First-principles data

trigonal Zr3NbAl2C2 (space group P3m1, no. 156) by DFT (r2SCAN) -> average DOS within approximately ±0.4 eV of the Fermi level 0.358 states/eV per atom
Ag5InSn (space group P4/mmm) by r²SCAN+D3(BJ)-ATM -> average DOS within approximately ±0.4 eV of the Fermi level 0.357 states/eV per atom
Ba2MgAl3Ge4 (space group P-4m2), neutral Al vacancy (4-fold site), 30-atom cell by DFT (LDA) -> average DOS within approximately ±0.4 eV of the Fermi level 0.218 states/eV per atom
rhombohedral Ta3In2Se6 (space group R32, no. 155) by vdW-DF3-opt1 -> average DOS within approximately ±0.4 eV of the Fermi level 0.332 states/eV per atom